First-principles data

1. AlB₂N₃ [Cmc2₁], +0.8% biaxial strain in the (010) plane: r2SCAN theoretical bandgap energy 5.14 eV
2. HfZrTi2Si4 [Pmm2]: PBE theoretical bandgap energy 0.00 eV